When Bi solute at the Σ9(221)[1-10] STGB in fcc Au (site of lowest segregation energy, one solute atom per 0.77 nm²) is calculated with r²SCAN, the shortest Bi-Au distance from the solute is 2.80 Å, the Bader charge of solute Bi is 0.82 e and the V_Voronoi of the Bi solute is 21.0 Å3.